bare tungsten(110), reaction Al(iBu)3 → Al(iBu)2* + iBu* (Al(iBu)3 = triisobutylaluminium) at a full inhibitor layer of (dimethylamino)trimethylsilane (bound by SiMe3(NMe2) → SiC5H14N* + ½ H2; 2.0 per nm²), A = 1.48 nm² per cell by r2SCAN+rVV10 (remark: not checked against measurements; from a constrained structure, not a true saddle; the inhibitors move aside, over an unknown barrier) => transition-state energy relative to the separated reactants 0.64 eV, energy barrier with respect to the adsorbed state 1.48 eV, inhibitor-induced shift in transition-state energy (inhibited minus uninhibited surface, each at its best site) 3.66 eV
bare copper(111), reaction C8H17S* → C8H17* + S* at a full inhibitor layer of 1-octanethiol (bound by OctSH → C8H17S* + ½ H2; 6.1 per nm²), A = 1.48 nm² per cell by transition-state theory on r2SCAN+rVV10 (remark: this method missed its lab check on layers' densities and losses; the product can fall back, so it assumes a further step that takes 1 s; the products may lie far above their lowest places; with estimated vibrations) => log10 of the net rate per site in s⁻¹ at 150 °C, ignoring competing reactions -16.7
Si0.5Ge0.5(100)-2×1 surface with one hydrogen atom bonded to each end of every dimer, reaction Ge-H* + GeCl4 → Ge-Cl* + GeHCl3, 1.22 nm² surface unit cell, gas-phase pressure of 10 Pa by transition-state theory on optB88-vdW//r2SCAN+rVV10 (remark: r2SCAN+rVV10 missed its lab check on sticking probabilities; a lower path may exist; one random arrangement of the alloy) => activation energy for reaction out of the adsorbed state from the Arrhenius equation at 250 °C 0.94 eV, decadic logarithm of the rate coefficient in s⁻¹ for reaction out of the adsorbed state at 250 °C 3.4, log10(k_rev/s⁻¹) at 250 °C 0.5, lg of the reactive collision probability at the surface at 250 °C -9.0
bare TiN(100), reaction [C4H7O]* + Mo(CO)6 → [C4H7O]Mo(CO)5* + CO at a full inhibitor layer of butanal (bound by butanal → C4H7O* + ½ H2; 5.6 per nm²), less one molecule per cell,, 1.78 nm² cell by optB88-vdW//r2SCAN+rVV10 (remark: not checked against measurements) => final-state energy with products adsorbed, relative to reactants at infinite separation 1.22 eV, reaction energy between isolated reactants and isolated products 1.28 eV
amorphous HfO2 with adsorbed O-Co(C5H5)* (OH density 6.7 per nm²) from the reaction of cobaltocene (CoCp2) with O-H* that releases cyclopentadiene, H2 adsorbed, 1.19 nm² surface unit cell, gas-phase pressure of 10 Pa by transition-state theory on HSE06-D3(BJ)//r2SCAN+rVV10 (remark: not checked against measurements; one patch of a glass that a learned potential made; the precursor's own reaction is doubtful; the reference surface relaxed to a lower form) => log₁₀ of the equilibrium fractional surface coverage of the undissociated molecule at 250 °C, reactions excluded -7.3
amorphous SiO2 with 4.1 OH per nm², MoCl5 adsorbed on a full inhibitor layer of phenol (bound by phenol + OH* → C6H5O* + H2O; 4.1 per nm²), 1.45 nm² cell by transition-state theory on HSE06-D3(BJ)//r2SCAN+rVV10 (remark: not checked against measurements; one patch of a glass that a learned potential made; the slab has a lower form; with estimated vibrations) => Arrhenius desorption activation energy of the intact molecule at 400 °C 0.64 eV, log10 k_des (k_des in s⁻¹) for desorption of the intact molecule at 250 °C 10.4, log10 k_des (k_des in s⁻¹) for desorption of the intact molecule at 400 °C 11.8, log10 k_des (k_des in s⁻¹) for desorption of the intact molecule at 550 °C 12.6
bare Ru(10-10), inhibitor layer of butanethiol (bound by BuSH → C4H9S* + ½ H2), 0.92 nm² cell by r2SCAN+rVV10 (remark: this method missed its lab check on layers' densities and losses; its electronic state is in doubt) => ΔE_rxn per added molecule, 0 → 1.1 nm⁻² -2.80 eV